amorphous HfO₂ with 6.7×10¹⁴ OH/cm², reaction [C5HF6O2]* + HfCl4 → Cl* + [C5HF6O2]HfCl3* at a full inhibitor layer of hexafluoroacetylacetone (enol) (bound by Hhfac + OH* → C5HO2F6* + H2O; 2.5 per nm²), less one molecule per cell,, 1.19 nm² cell, gas at 10 Pa; transition-state theory on r2SCAN+rVV10 (remark: not checked against measurements; a lower path may exist; from a constrained structure, not a true saddle; in the adsorbed product the ligand only bridges to the surface; one patch of a glass that a learned potential made; the product can fall back, so it assumes a further step that takes 1 s; the reference layer relaxed to a lower form; the top may be a constrained point on the way into the layer; the top of the way in, as none of the reaction's own was located; with estimated vibrations); log10 of the net rate per site in s⁻¹ at 150 °C, ignoring competing reactions -7.3; log10 of the net rate per site in s⁻¹ at 250 °C, ignoring competing reactions -6.0; log10 of the net rate per site in s⁻¹ at 350 °C, ignoring competing reactions -5.5
bare TiN(100), reaction [C3H7O]* + MoO2Cl2 → Cl* + [C3H7O]MoO2Cl at a full inhibitor layer of isopropanol (bound by iPrOH → C3H7O* + ½ H2; 5.0 per nm²), less one molecule per cell,, 1.78 nm² cell; r2SCAN+rVV10 (remark: not checked against measurements; in the adsorbed product the ligand only bridges to the surface); reaction energy from the separated reactants to the adsorbed products -1.39 eV